Calculated properties

1. Nb2CN in Cmc21, (110) surface, 12.4 Å film: MS-B86bl work function Φ 2.7 eV
2. ZrNi₂Al₅(100) in #139, 6.0-Å-thick slab: SG4 (remark: doubtful: the k-mesh, or the interpolation on it, may be too coarse) work function Φ 4.4 eV
3. YPtAg₂(100) in #139, 8.0-Å-thick slab: GGA-PBEsol work function Φ 3.9 eV
4. La₃Pd₂NiSn₃(10-10) in #189, 19.7-Å-thick slab: GGA-PBEsol work function Φ 2.8 eV
5. AuSn₄, thin film exposing the (001) face, about 10 Å thick, with antimony in place of the outermost tin: GGA-PBEsol work function Φ 4.3 eV
6. RuCuAl₃(110) in #107, 6.6-Å-thick slab: r2SCAN meta-GGA work function Φ 4.6 eV
7. Ba₃Al₂Sn₂(100) in #71, 11.4-Å-thick slab: r2SCAN+SOC work function Φ 3.1 eV
8. PtSeTe(010) in #11, 3.9-Å-thick slab: r2SCAN meta-GGA work function Φ 4.3 eV
9. Au₃Ag₂(110) in #139, 6.1-Å-thick slab: HSE06 hybrid DFT work function Φ 4.6 eV
10. LaNiO₃(11-20) in #167, 10.8-Å-thick slab: HSE06 hybrid DFT work function Φ 5.9 eV
11. RuIr3 in P4/mmm, (110) surface, 9.5 Å film: DFT-LDA work function Φ 5.3 eV
12. Sc₄CN(010) in #12, 4.9-Å-thick slab: r2SCAN+D3(BJ) work function Φ 3.1 eV
13. YRu₂Ge₂(100) in #139, 4.2-Å-thick slab: r2SCAN meta-GGA work function Φ 4.5 eV
14. ordered W₀.₅Mo₀.₅Ge₂(110) in #123, 11.7-Å-thick slab: r2SCAN+SOC work function Φ 4.3 eV
15. Ca₂Zn₃(100) in #71, 6.6-Å-thick slab: HSEsol work function Φ 3.0 eV
16. PtCuAl4 in C2/m, (100) surface, 13.4 Å film: GGA-PBEsol work function Φ 4.3 eV
17. Co, thin film exposing the (0001) face, about 15 Å thick, with iron in place of the outermost cobalt: GGA-PBEsol work function Φ 4.4 eV
18. Pd₃Au₃Ag(0001) in #176, 11.7-Å-thick slab: GGA-PBEsol work function Φ 5.4 eV
19. Sc2Au3Ag, (110) film, about 12 Å thick, with Cu for the outermost Ag: r2SCAN meta-GGA work function Φ 4.2 eV
20. BaPdSi₃(100) in #107, 8.7-Å-thick slab: r2SCAN+SOC work function Φ 3.5 eV
21. Ti₅CN₄(110) in #139, 8.4-Å-thick slab: HSE06 hybrid DFT work function Φ 2.8 eV
22. MnCuGa(11-20) in #187, 6.1-Å-thick slab: r2SCAN meta-GGA work function Φ 4.6 eV
23. Zr₂Ta₃Ge₄(100) in #14, 13.0-Å-thick slab: HSE12 work function Φ 4.6 eV
24. AuCu₂NiSn₂(100) in #12, 13.0-Å-thick slab: GGA-PBEsol work function Φ 4.5 eV